Simulation summary

rhombohedral NaYS2(10-14) contacted by hexagonal Mg(0001) by r²SCAN+rVV10 with HSE06 band edges (remark: this method failed a lab check: a barrier's change between two metals on one substrate) => electron barrier 0.536 eV, hole barrier 2.65 eV
P6222 NbGe2(0001) on Fm-3m Li2O(111) by r²SCAN+rVV10 with HSE06 band edges (remark: this method failed a lab check: a barrier's change between two metals on one substrate) => electron barrier 3.67 eV, hole barrier 3.00 eV
orthorhombic Si2CN4(100) contacted by cubic AuZn(100) by r²SCAN+rVV10 with HSE06 band edges (remark: this method failed a lab check: a barrier's change between two metals on one substrate) => electron barrier 3.10 eV, hole barrier 2.66 eV
rhombohedral Al2O3(01-12) contacted by hexagonal Pt2B(0001) by r²SCAN+rVV10 with HSE06 band edges (remark: this method failed a lab check: a barrier's change between two metals on one substrate) => electron barrier 4.47 eV, hole barrier 3.72 eV
Ti on CdSe(0001) by r²SCAN with HSE06 band edges (remark: this method failed a lab check: a barrier's change between two contacts on one III–V crystal; this method failed a lab check: a barrier's change between two nitrides or other such compounds on Si or Ge) => electron barrier -0.520 eV, hole barrier 1.93 eV
ML GeSe contacted by Cu(110) by r²SCAN+rVV10 with HSE06 band edges (remark: the sheet didn't stay whole; this method failed a lab check: a barrier's change between two contacts, against spectra) => electron barrier 0.937 eV, hole barrier 0.933 eV
R32 Ni3Se2(01-12) on F-43m BAs(110) by r²SCAN+rVV10 with HSE06 band edges (remark: this method failed a lab check: a barrier's change between two metals on one substrate) => electron barrier 1.33 eV, hole barrier 0.425 eV
trigonal Er2O2Se(0001) contacted by hexagonal Re(0001) by r²SCAN+rVV10 with HSE06 band edges (remark: this method failed a lab check: a barrier's change between two metals on one substrate; 4f levels left out) => electron barrier 1.61 eV, hole barrier 1.37 eV
GaSe(0001) [P63/mmc] contacted by fcc Cu(111) by r²SCAN+rVV10 with HSE06 band edges (remark: this method failed a lab check: a barrier's change between two metals on one substrate) => electron barrier 0.438 eV, hole barrier 1.36 eV [lab value: Cu on GaSe: Schottky barrier for holes 0.68 eV (single crystal, internal photoemission)]
TiN(001)/La2SiO5(100) (X1 oxyorthosilicate structure) interface by r²SCAN+rVV10 with HSE06 band edges => electron barrier 1.75 eV
monolayer PtTe2 on Cu(111) by r²SCAN+rVV10 with HSE06 band edges (remark: this method failed a lab check: a barrier's change between two contacts, against spectra) => electron barrier 0.820 eV, hole barrier -0.169 eV
monolayer antimonene on Sc(0001) by r²SCAN+rVV10 with HSE06 band edges (remark: the sheet didn't stay whole; this method failed a lab check: a barrier's change between two contacts, against spectra) => electron barrier 1.07 eV, hole barrier 0.403 eV